DFT results

orthorhombic La2Li2Si3 [No. 63] / r2SCAN+SOC (remark: The undoped crystal's own electrons and holes change the coefficient by 10 μV/K or more up to 10²⁰ per cm³ at 300 K, up to 10²¹ at 600 K and up to 10²¹ at 900 K, and the second set's often at heavier doping and lower temperature too. Those values, of which some even have their sign reversed, hang on the overlap, and on giving electrons and holes the same relaxation time. r2SCAN can close a real gap) / thermopower S (undoped, T = 300 K): -14 μV/K
orthorhombic ordered BaTe0.5Se1.5 [No. 71], mobile electrons / HSE06+SOC / Seebeck coefficient (1e+21 cm⁻³ doping, 600 K): 0 μV/K
rhombohedral CaSrNF [No. 160], F-on-N antisite defect (FN), at the defect's most favorable μ limit / r2SCAN with HSE06 band edges / formation energy with the Fermi level at midgap: 0.16 eV
tetragonal Hf2Y2O5Se2 [No. 139], Nb incorporated on the Hf sublattice (NbHf) / r2SCAN with HSE06 band edges (remark: further charges may be stable) / zero-phonon line for hole capture in charge state 0: 1.64 eV / dFC (hole capture, initial charge state 0): 0.88 eV / mean energy of the phonons coupled to hole capture by a centre of charge 0: 79 meV / S (Huang–Rhys, lower bound) for h⁺ capture at q = 0: 11.2 / classical hole capture barrier from the configuration coordinate diagram (initial charge 0): 0.16 eV / luminescence band maximum for radiative capture of a hole by the defect with charge 0: 0.76 eV
monoclinic OsTl2KCl8 [No. 10] / r2SCAN+rVV10 / principal EFG component Vzz at the Os site: -17.1 ×10²¹ V/m² / (Vxx − Vyy)/Vzz at the Os site: 0.02 / magnitude of the Os quadrupole coupling constant: 355 MHz / highest nuclear quadrupole resonance frequency of osmium: 177 MHz
tetragonal BeCd4Te5 [No. 82] / r2SCAN+rVV10 / 298 K rms displacement ⟨u_c²⟩^(1/2) of cadmium atoms: 0.144 Å / u_rms of Cd perpendicular to c at 298 K: 0.145 Å / 298 K rms displacement ⟨u_c²⟩^(1/2) of beryllium atoms: 0.125 Å / u_rms of Be perpendicular to c at 298 K: 0.124 Å / 298 K rms displacement ⟨u_c²⟩^(1/2) of tellurium atoms: 0.120 Å / u_rms of Te perpendicular to c at 298 K: 0.121 Å
In0.375Al0.625N/Al0.875Ga0.125N interface on a (0001) GaN substrate / HSE06+SOC (remark: this method failed a lab check: barrier for holes) / hole barrier from In0.375Al0.625N into Al0.875Ga0.125N: 0.355 eV
monoclinic Cu2CeLaO2Te2 [No. 6] / r2SCAN meta-GGA / mean Bader charge on lanthanum atoms: 2.01 e / mean Bader charge on cerium atoms: 1.99 e / mean Bader charge on copper atoms: 0.22 e / mean Bader charge on oxygen atoms: -1.35 e / mean Bader charge on tellurium atoms: -0.87 e
K4Al3Si3O12 [P-43n] / r2SCAN meta-GGA / O 2p orbital occupancy per atom: 5.2 / oxygen 2p band centre (filled states only, valence band top at zero): -6.49 eV
monoclinic AgCeI4 [No. 10] / r2SCAN+rVV10 / net magnetization: 0.00 Bohr magnetons per atom
rhombohedral Mn4CaSe8 [No. 166] / r2SCAN+SOC / MAE density: -0.26 MJ/m³ / magnetic anisotropy energy (MAE): -0.13 meV per magnetic atom
trigonal PtPd2 [No. 164] / r2SCAN meta-GGA / Dsw: 548 meV Å² / exchange constant A: 5.2 pJ/m
orthorhombic PtPd3 [No. 65] / r2SCAN+SOC / Pt orbital magnetic moment (spin quantization axis along a): 0.153 Bohr magnetons / Pt orbital moment for magnetization along the b axis: 0.150 Bohr magnetons
triclinic CrPSe3 [No. 2] / r2SCAN+rVV10 shifted to the HSE06 gap / absorption threshold for vertical transitions at α = 10 μm⁻¹: 1.56 eV
orthorhombic Pt2Ge3 [No. 62] / r2SCAN+SOC (remark: The undoped crystal's own electrons and holes change the coefficient by 10 μV/K or more up to 10²¹ per cm³ at 300 K, up to 10²¹ at 600 K and up to 10²¹ at 900 K, and the second set's often at heavier doping and lower temperature too. Those values, of which some even have their sign reversed, hang on the overlap, and on giving electrons and holes the same relaxation time) / intrinsic Seebeck coefficient along the c axis at room temperature: -2 μV/K / intrinsic Seebeck coefficient along the c axis at 600 K: -3 μV/K / intrinsic Seebeck coefficient along the c axis at 900 K: -1 μV/K
tetragonal NbTiO4 [No. 119] / r2SCAN+U / heat of formation: -3.08 eV/atom
NaH6TeO6F [R3] / r2SCAN+rVV10 / 298 K rms displacement ⟨u_c²⟩^(1/2) of sodium atoms: 0.143 Å / u_rms of Na perpendicular to c at 298 K: 0.117 Å / 298 K rms displacement ⟨u_c²⟩^(1/2) of hydrogen atoms: 0.153 Å / u_rms of H perpendicular to c at 298 K: 0.156 Å / 298 K rms displacement ⟨u_c²⟩^(1/2) of tellurium atoms: 0.078 Å / u_rms of Te perpendicular to c at 298 K: 0.089 Å
monoclinic AgTeSeO6 [No. 15] / r2SCAN meta-GGA / principal EFG component Vzz at the Ag site: 5.43 ×10²¹ V/m² / (Vxx − Vyy)/Vzz at the Ag site: 0.51 / principal EFG component Vzz at the Te site: -9.60 ×10²¹ V/m² / (Vxx − Vyy)/Vzz at the Te site: 0.42 / principal EFG component Vzz at the Se site: -7.74 ×10²¹ V/m² / (Vxx − Vyy)/Vzz at the Se site: 0.16
orthorhombic CoSc2Si2 [No. 55] / r2SCAN+SOC / Co orbital magnetic moment (spin quantization axis along a): 0.053 Bohr magnetons / Co orbital moment for magnetization along the b axis: 0.039 Bohr magnetons
orthorhombic Zn2PtLa [No. 63] / r2SCAN meta-GGA / (Vxx − Vyy)/Vzz at the La site: 0.18 / principal EFG component Vzz at the Pt site: 38.1 ×10²¹ V/m² / (Vxx − Vyy)/Vzz at the Pt site: 0.28
orthorhombic Sr4AsS2 [No. 63] / r2SCAN+rVV10 / net magnetization: 0.00 Bohr magnetons per atom
NaCdF4 [P21/c] / r2SCAN shifted to the HSE06 gap / direct optical absorption coefficient α at λ = 589 nm: 16 per μm
cubic Cu3La3Sb4 [No. 220], at T = 300 K / r2SCAN meta-GGA / percent of heat-carrying phonon scattering due to four-phonon processes: 7
monoclinic UAg2Rb2Te4 [No. 12] / r2SCAN+rVV10 / uranium 5f band centre (filled states only, valence band top at zero): -0.76 eV / Te 5s orbital occupancy per atom: 1.7 / tellurium 5s band centre (filled states only, valence band top at zero): -10.81 eV / Te 5p orbital occupancy per atom: 4.7 / tellurium 5p band centre (filled states only, valence band top at zero): -2.28 eV